rhombohedral W4Nb3 in R-3m, lattice fixed to that of Ta4Nb3
functional: r2SCAN meta-GGA
average distance from each atom to its closest neighbor: 2.792 Å
⟨d_NN⟩ (W site, 8-fold coordination): 2.849 Å

orthorhombic Na2InI3 in Immm
functional: DFT (PBEsol)
E_f: -1.12 eV per atom